Compound, Case, Method, Lowest optical phonon at the zone centre (negative if imaginary) [cm⁻¹]
wurtzite BN, -2% biaxial strain in the (10-10) plane, PET-OMAD-S (machine-learned potential), 433.3